Calculated properties

compound	system	functional	remark	result
Si(OH)2F-GeH3 cluster model of SiGe at the third transition state of silicon–germanium bond scission by OH⁻ in water	3 further explicit waters, etchant at 1 mol/L, associative path; at this point: H transfer	ωB97M-V/SMD//B3LYP-D4	-	intrinsic atomic orbital charge on the central Si 1.95 e; intrinsic atomic orbital charge on the leaving Ge -0.09 e
TS2 for Si–N bond cleavage of Si(NHSiH3)F2–NHSiH3 by H3PO4/H3O⁺ in water, a cluster model of Si₃N₄	3 further explicit waters, etchant at 1 mol/L, its parts already together, associative path; at this point: Si-N breaks	ωB97M-V/SMD//B3LYP-D4	the vibrations don't confirm a saddle	intrinsic atomic orbital charge on the central Si 2.02 e; intrinsic atomic orbital charge on the leaving N -1.02 e
intermediate in the aqueous cleavage of the Si-Ge bond of SiH2-Ge on an edge of a ten-atom cage cut from silicon and capped with H, as on a (100) face, with Si elsewhere (a cluster model of SiGe) by OH⁻	3 further explicit waters, etchant at 1 mol/L, direct path with no adduct; at this point: with the bond broken and a new group on the center	ωB97M-V/SMD//B3LYP-D4	-	intrinsic atomic orbital charge on the central Si 0.87 e; intrinsic atomic orbital charge on the leaving Ge -0.48 e; Si-O Wiberg bond order (new bond) 0.73
third transition state in the aqueous cleavage of the Si-Si bond of Si(OH)3-Si(SiH3)(GeH3)2 (a cluster model of SiGe) by HF2⁻	3 further explicit waters, etchant at 1 mol/L, associative path; at this point: H transfer	ωB97M-V/SMD//B3LYP-D4	-	intrinsic atomic orbital charge on the central Si 1.99 e; intrinsic atomic orbital charge on the leaving Si -0.29 e